compound	case	method	remark	enthalpy relative to the separated reactants at 298 K [kJ/mol]
the reactant complex of the gas-phase oxidative addition Ru(tmm)(CO)2 + CH3OH → RuH(CH3O)(tmm)(CO)2	singlet; tmm: trimethylenemethane	PBE0-D3(BJ)//ωB97X-D3(BJ)	not checked against measurements	-72.9
reactant-side complex (MoOF4 + Si(OSiH3)3 → MoOF3 + SiF(OSiH3)3, gas phase)	doublet; second reactant: a molecular model of an E′ centre, which is a threefold Si with an unpaired electron; surface modeled: silica	PW6B95-D3(BJ)//ωB97X-D3(BJ)	not checked against measurements	-56.4
the reactant complex of the gas-phase oxidative addition NiCl2 + NH3 → NiH(NH2)Cl2	triplet	PBE0-D3(BJ)//ωB97X-D3(BJ)	not checked against measurements	-123.2
reactant-side complex (gas-phase silylation, MoBr4 + SiH4 → Mo(SiH3)Br3 + HBr)	triplet	ωB97M-V//ωB97X-D3(BJ)	not checked against measurements	-5.7
post-reaction complex for the gas-phase ligand metathesis AlF3 + TiCl4 → AlClF2 + TiCl3F	singlet	r2SCAN-D4//ωB97X-D3(BJ)	not checked against measurements	-114.1
reactant complex of the gas-phase ligand exchange MoH2Cp2 + Zn(C2H5)2 → MoH(C2H5)Cp2 + ZnH(C2H5)	singlet	ωB97M-V//ωB97X-D3(BJ)	not checked against measurements	-44.0
pre-reaction complex for the gas-phase abstraction reaction HfI4 + H → HfI3 + HI	doublet	ωB97M-V//ωB97X-D3(BJ)	not checked against measurements; strong spin-orbit coupling is left out	-30.5
reactant-side complex (SiCl3(CH2CH2CH3) + Si(NH2)3 → SiCl2(CH2CH2CH3) + SiCl(NH2)3, gas phase)	doublet; second reactant: a molecular model of a K centre, which is a threefold Si with an unpaired electron; surface modeled: silicon nitride	PBE0-D3(BJ)//ωB97X-D3(BJ)	not checked against measurements	-21.3
reactant complex of the gas-phase reaction Ru(C6H6) + Si(OH)3(Si(OH)3) → Ru(Si(OH)3)2(C6H6)	triplet; second reactant: a molecular model of an oxygen vacancy, which is an Si-Si bond; surface modeled: silica	PBE0-D3(BJ)//ωB97X-D3(BJ) (ωB97X-V for some structures)	not checked against measurements	-79.0
the reactant complex of the gas-phase reaction Al(CH3CH(CH3)O)(CH3)2 + B(OH)(OSiH3)2 → Al(OB(OSiH3)2)(CH3CH(CH3)O)(CH3) + CH4	singlet; second reactant: a molecular model of boron's hydroxyl; surface modeled: silica	PBE0-D3(BJ)//ωB97X-D3(BJ)	not checked against measurements	-123.3
reactant complex of the gas-phase ligand exchange Ir(CH2CHCHCH2)Cp + AlH3 → IrH(CH2CHCHCH2) + AlH2Cp	singlet	PBE0-D3(BJ)//ωB97X-D3(BJ)	not checked against measurements	-89.1
pre-reaction complex of the gas-phase reaction Si(OCH3)3(CH2CH2CH3) + Si(OH)2(OSiH3)2 → Si(OCH3)2(CH2CH2CH3)(OSi(OH)(OSiH3)2) + CH3OH	singlet; second reactant: a molecular model of a geminal silanol; surface modeled: silica	PW6B95-D3(BJ)//ωB97X-D3(BJ)	not checked against measurements	-53.4